Computed values

1. excess fluorine atom in a-WN, in one cell, at the highest saddle of the easiest endless path, with nearby atoms W 2.05, N 2.26, N 2.30, W 2.40, W 2.45 Å away, without zero-point energy: RPBE on rescaled r²SCAN geometries (remark: not checked against measurements; for H in metallic glasses such barriers are mostly above the measured ones; a learned potential made the glass) activation energy of permeation (per atom, from F2 gas) 0.80 eV, activation energy of diffusion 2.84 eV